r2SCAN with semicore states run on a-InGaZnO4 obtained at a quenching rate of 270 K ps⁻¹, Ga atom (bonded to 5 O at 1.82 to 2.09 Å), quenched structure 2, no defects (remark: such values missed their lab check; a learned potential made the glass) finished: ⁷¹Ga quadrupolar coupling constant C_Q = -11.9 MHz